DFT results

[r2SCAN meta-GGA] ZrTi₃NbN₅ (space group R3m), neutral V_N defect (site 2 of 5), supercell of 40 atoms: mean outward shift of the defect site's first shell of neighbours = 0.045 Å, largest shift of a host atom = 0.111 Å